1. InGa3P3Sb (P3m1): HSE06 hybrid DFT computed smallest direct gap 0.328 eV
2. IrRuCuAl (F-43m): r2SCAN meta-GGA phonon-limited resistivity at 300 K 18.8 μΩ cm
3. InSBr (indium sulfide bromide) (Pmn21): rVV10 energy of formation -0.83 eV/atom
4. Ba3Ti2O7 (I4/mmm): DFT (PBEsol) mean electron mass 0.61 m_e
5. TaGeAs (I4mm): HSE06 hybrid DFT energy of formation -0.31 eV/atom
6. AgIn2NiBiSb (C2), at 4 GPa: HSE06 hybrid DFT density of states within about 0.2 eV of the Fermi level 0.392 states/eV per atom
7. Ta2Nb2NiPd (P4mm): HSE06 hybrid DFT computed band gap 0.00 eV
8. ScAlBi2O6 (Cm): r2SCAN meta-GGA energy of formation -2.36 eV/atom